Simulation summary

At the r²SCAN+rVV10 level, K2ScHBr6 (P-1) shows an energy offset between the first and second valence bands of 0.00 eV.
At the r²SCAN+rVV10 level, C12H17NS (P21) shows an energy offset between the first and second valence bands of 0.00 eV.
At the r²SCAN+rVV10 level, SrAg2SnSe2S2 (C2) shows an energy offset between the first and second valence bands of 1.80 eV.
At the r²SCAN level, LaBi3O4Cl4 (Amm2) shows an energy offset between the first and second valence bands of 0.05 eV.
According to r²SCAN, Tl3Zn2F7 (I4/mmm) has an energy offset between the first and second valence bands of 0.10 eV.
At the r²SCAN level, Bi3TaO7 (C2221) shows an energy offset between the first and second valence bands of 0.00 eV.
At the r²SCAN+rVV10 level, C6H4Cl3N (P21) shows an energy offset between the first and second valence bands of 0.01 eV.
According to r²SCAN+rVV10, C13H11N (P21) has an energy offset between the first and second valence bands of 0.04 eV.
At the r²SCAN+rVV10 level, BaYAgSeS2 (Cmcm) shows an energy offset between the first and second valence bands of 0.00 eV.
At the r²SCAN level, Ba2CdZnO2Se2 (P3m1) shows an energy offset between the first and second valence bands of 0.00 eV.
According to r²SCAN, chalcopyrite CuBSe2 has an energy offset between the first and second valence bands of 0.23 eV.
According to r²SCAN+rVV10, CaBi2S4 (R-3m) has an energy offset between the first and second valence bands of 0.69 eV.
According to r²SCAN, LiBaSF (P4/nmm) has an energy offset between the first and second valence bands of 0.00 eV.
According to r²SCAN, RbBrF6 (R-3m) has an energy offset between the first and second valence bands of 1.43 eV.
At the r²SCAN+rVV10 level, RbLiWS4 (P21/m) shows an energy offset between the first and second valence bands of 0.30 eV.
At the r²SCAN+rVV10 level, C11H20PPd (P-1) shows an energy offset between the first and second valence bands of 0.36 eV.
At the r²SCAN level, YCuSc4S8 (R3m) shows an energy offset between the first and second valence bands of 0.00 eV.
According to r²SCAN+rVV10, Cs2SrCaSb2 (P-4m2) has an energy offset between the first and second valence bands of 0.00 eV.
At the r²SCAN+rVV10 level, SbSCl9 (C2/m) shows an energy offset between the first and second valence bands of 0.00 eV.
At the r²SCAN level, Li3AgZr2S6 (C2/m) shows an energy offset between the first and second valence bands of 0.47 eV.
According to r²SCAN, HoBi(AsO4)2 (I-4m2) has an energy offset between the first and second valence bands of 1.19 eV.
According to r²SCAN+rVV10, C20H18S2 (Cmc21) has an energy offset between the first and second valence bands of 0.00 eV.
At the r²SCAN level, Nb3Sb3O13 (Cm) shows an energy offset between the first and second valence bands of 0.30 eV.
According to r²SCAN, MgHgO2 (C2/c) has an energy offset between the first and second valence bands of 0.03 eV.
At the r²SCAN+rVV10 level, C15H30O4 (P1) shows an energy offset between the first and second valence bands of 0.33 eV.
At the r²SCAN+rVV10 level, CsZn2Br5 (P21/m) shows an energy offset between the first and second valence bands of 0.00 eV.
According to r²SCAN+rVV10, K5PaS5 (C2/m) has an energy offset between the first and second valence bands of 0.00 eV.
According to r²SCAN+rVV10, BaYAuTe2S (Cmcm) has an energy offset between the first and second valence bands of 0.15 eV.
At the r²SCAN+rVV10 level, Cs3RbW2S8 (P-3m1) shows an energy offset between the first and second valence bands of 0.00 eV.
At the r²SCAN level, K2BaTa2O7 (I4/mmm) shows an energy offset between the first and second valence bands of 0.00 eV.
At the r²SCAN+rVV10 level, C8H14MgN4O8 (P21/c) shows an energy offset between the first and second valence bands of 0.00 eV.
At the r²SCAN level, Na3Sb3O6(AsO4)2 (P21/c) shows an energy offset between the first and second valence bands of 0.00 eV.